Formula & Space group & Case & Method & Remark & Surface energy [J/m²] \\
\hline
Ti2Ru3Ni2Al3 & C2/m & (110) surface plane, 8.0 Å film & r²SCAN+rVV10 & - & 2.7 \\
Zr4FeGa & P4/mcc & (110) surface plane, 4.6 Å film & hybrid DFT (HSE06) & doubtful: it includes the strain energy of another functional's geometry & 1.7 \\
Fe2Co5Si & Pbam & (100) surface plane, 7.2 Å film & PET-OMat-S (machine-learned potential) & - & 2.5 \\
ScGe & I41/amd & (101) surface, 7.6 Å film & PET-OMAD-S (machine-learned potential) & - & 1.5 \\
WMo2Ge6 & Fmmm & (100) surface plane, 9.3 Å film & MACE-MPA-0 (machine-learned potential) & - & 1.3 \\
La6RhSn2 & P-62m & (10-10) surface plane, 7.3 Å film & hybrid DFT (HSE06) & doubtful: it includes the strain energy of another functional's geometry & 0.9 \\
ordered Cs0.5K0.5NaTe & P-3m1 & (11-20) surface plane, 10.7 Å film & MS-PBEl & doubtful: it includes the strain energy of another functional's geometry & 0.3 \\
calcium nitride (Ca3N2) & C2/m & (100) surface plane, 4.9 Å film & DFT (r2SCAN) & - & 1.0 \\
molybdenum borocarbide (Mo2BC) & Cmcm & (100) surface plane, 7.7 Å film & hybrid DFT (HSE06) & doubtful: it includes the strain energy of another functional's geometry & 3.3 \\
Ti2V3Si4 & P21/c & (100) surface plane, 12.1 Å film & HISS & doubtful: it includes the strain energy of another functional's geometry & 2.2 \\
SrBe2N2 & I4/mcm & (100) surface plane, 11.2 Å film & SG4 & - & 2.3 \\
ZrNb3C2N2 & P4/mmm & (110) surface plane, 8.9 Å film & PET-OMat-S (machine-learned potential) & - & 1.1 \\